We ran HSE06 hybrid DFT on a Rh dopant on a Nb site (Rh$_{\mathrm{Nb}}$) in Nb$_{3}$S$_{4}$ (P6$_{3}$/m, hexagonal) (substituted fraction x = 1/12) and found that its substitutional energy is 2.3 eV.

We ran HSE06 hybrid DFT on a Zr dopant on a Ta site (Zr$_{\mathrm{Ta}}$) (3-fold site) in Ta$_{3}$AlC$_{2}$ MAX phase (substituted fraction x = 1/24) and found that its substitutional energy is -0.3 eV.

We ran HSE06 hybrid DFT on the (100) LaRuNiAs$_{2}$ surface (P4/nmm, tetragonal) (thickness t = 4.2 Å) and found that its density of states within about 0.2 eV of the Fermi energy is 0.659 states/eV per atom.

When the (110) surface of Rh2AgSi (P4/mmm) (8.1 Å film) is calculated with GGA-PBEsol, the density of states within about 0.2 eV of the Fermi energy is 0.752 states/eV per atom.

We ran r2SCAN meta-GGA on a Sn dopant on a Sb site (Sn$_{\mathrm{Sb}}$) in Zr$_{4}$Bi$_{2}$Sb (I-42d, tetragonal) (substituted fraction x = 1/4) and found that its substitutional energy is 0.5 eV.

When a Ni dopant on a Pt site (Ni$_{\mathrm{Pt}}$) (site 2 of 4) in Sc$_{2}$NbPt$_{9}$ (P4/mmm, tetragonal) (substituted fraction x = 1/18) is calculated with SOGGA11, the substitutional energy is 0.6 eV.

We ran rMGGAC on SnSeTe (C2/m, monoclinic) and found that its density of states within about 0.2 eV of the Fermi energy is 0.236 states/eV per atom.

When MgHgSe$_{2}$ (Pmn2$_{1}$, orthorhombic) is calculated with PET-OMAD-S (machine-learned potential), the E$_{f}$ is -0.7 eV per atom.

We ran r2SCAN meta-GGA on Cd substituting for Bi in Bi2O2Se (I4/mmm) (1 in 10) and found that its a is 3.878 Å, its cell parameter along the c axis is 12.41 Å, its average distance from the dopant site to its 4 nearest neighbors is 2.404 Å and its relative variation of the volume per atom is 0.274 %.

We ran r2SCAN meta-GGA on a slab cut parallel to the (0001) plane of MoRu$_{2}$ (~13 Å thick, outermost Ru replaced by Co) and found that its density of states within about 0.2 eV of the Fermi energy is 0.827 states/eV per atom, its spin polarisation near the Fermi level is -30.43 % and its maximum site-projected spin moment is 1.786 Bohr magnetons.

We ran GGA-PBEsol on the (11-20) surface of BaIrPdO6 (P312) (5.2 Å film) and found that its density of states within about 0.2 eV of the Fermi energy is 0.578 states/eV per atom and its spin polarisation near the Fermi level is -18.82 %.

When a neutral Cd vacancy (V$_{\mathrm{Cd}}$) (site 4 of 5) in Cd$_{5}$HgSeTe$_{5}$ (P3m1, trigonal) (supercell of 36 atoms) is calculated with HISS (remark: doubtful), the net magnetic moment of the simulation cell (spin only) is 0.500 Bohr magnetons and the maximum site-projected spin moment is 0.079 Bohr magnetons.

When a slab cut parallel to the (100) plane of Au$_{4}$Cu$_{5}$Zn (slab thickness of about 13 Å, surface indexed in the ordered cell) is calculated with r2SCAN meta-GGA, the calculated band-gap energy is 0.0 eV.

When the (010) GaAl$_{4}$P$_{4}$As surface (Cm, monoclinic) (thickness t = 3.9 Å) is calculated with GGA-PBEsol, the ionization potential is 5.9 eV.

We ran WC on a K dopant on a Sr site (K$_{\mathrm{Sr}}$) in BaSrAl$_{4}$ (F-43m, cubic) (substituted fraction x = 1/4) (remark: doubtful: it includes the strain energy of another functional's geometry) and found that its substitutional energy is 1.2 eV.

We ran Stillinger-Weber (force field) on Cd$_{5}$S$_{2}$Te$_{3}$ (Imm2, orthorhombic) (remark: without LO-TO splitting) and found that its highest phonon wavenumber at q = 0 (without LO–TO splitting) is 353 cm^-1.

When a sheet of Cu2TeCl6 is calculated with r2SCAN meta-GGA, the ionization potential is 6.1 eV.

We ran r2SCAN meta-GGA on a Se dopant on a S site (Se$_{\mathrm{S}}$) (site 3 of 3) in Sc$_{6}$GeS$_{5}$ (C2/m, monoclinic) (substituted fraction x = 1/20) and found that its a is 6.466 Å, its cell length b is 11.19 Å, its cell parameter along the c axis is 6.465 Å, its average distance from the dopant site to its 6 nearest neighbors is 2.725 Å and its relative variation of the volume per atom is 0.661 %.

We ran HSE06 hybrid DFT on the (100) TiPdNiAu surface (I-4m2, tetragonal) (thickness t = 11.5 Å) (remark: doubtful: it includes the strain energy of another functional's geometry) and found that its specific surface energy is 2.0 J m-2.

When the (100) InAl$_{4}$N$_{5}$ surface (I-4, tetragonal) (thickness t = 3.5 Å) is calculated with GGA-PBEsol, the specific surface energy is 3.3 J m-2.

When ScZrAl (I4mm) is calculated with r2SCAN+SOC, the density of states within about 0.2 eV of the Fermi energy is 0.706 states/eV per atom and the average Fermi velocity is 3.615 10⁵ m/s.

We ran EAM (force field) on CoPt3Ni3 (Imm2) and found that its min. optical phonon freq. at Γ (imag. as negative) is 45.41 cm^-1.

We ran HSE06 hybrid DFT on TaNbCAs (P-6m2, hexagonal) and found that its density of states within about 0.4 eV of the Fermi energy is 0.277 states/eV per atom.

We ran r2SCAN meta-GGA on Zr substituting for La in LaCoIn5 (P4/mmm) (1 in 4) and found that its density of states within about 0.4 eV of the Fermi energy is 0.431 states/eV per atom.

We ran TM on HfTiRh$_{2}$Si$_{2}$ (Pmn2$_{1}$, orthorhombic) and found that its E$_{f}$ is -1.1 eV per atom.

When LuNbO4 (C2/m) is calculated with HSE06 hybrid DFT, the calculated band-gap energy is 5.0 eV.

When NiCuZnAl (P4mm, tetragonal) is calculated with GGA-PBEsol, the E$_{f}$ is -0.3 eV per atom.

When the (101) surface of ZnSe (P42/mnm) (10.4 Å film) is calculated with r2SCAN meta-GGA, the nearest-neighbor distance averaged over all atoms is 2.384 Å, the film thickness t from the outermost nuclear positions is 8.755 Å and the min. internuclear distance is 2.338 Å.

We ran HSE06 hybrid DFT on a neutral In-on-Ag antisite in AgIn2Sn2 (I4mm) (25-atom cell, from the pure elements) (remark: doubtful: it includes the strain energy of another functional's geometry) and found that its ΔE$_{f}$ is 0.2 eV.

When neutral Cu in an interstitial position (Cu$_{\mathrm{i}}$) in GaAl$_{3}$P$_{2}$As$_{2}$ (R3m, rhombohedral) (32-site supercell, all Δμ = 0 relative to the elemental phases) is calculated with PET-MAD-S 1.6 (machine-learned potential), the ΔE$_{f}$ is 1.2 eV.

When a neutral Al vacancy (V$_{\mathrm{Al}}$) in Ti$_{3}$MoAl$_{2}$ (P-3m1, trigonal) (supercell of 54 atoms) is calculated with HSE06 hybrid DFT, the density of states within about 0.4 eV of the Fermi energy is 0.387 states/eV per atom.

We ran GGA-PBEsol on a Sb dopant on a Mn site (Sb$_{\mathrm{Mn}}$) (site 1 of 2) in MgCuMn$_{3}$O$_{8}$ (C2/m, monoclinic) (substituted fraction x = 1/6) and found that its a is 10.45 Å, its cell length b is 5.667 Å, its cell parameter along the c axis is 5.791 Å, its average distance from the dopant site to its 6 nearest neighbors is 2.031 Å and its relative variation of the volume per atom is 7.813 %.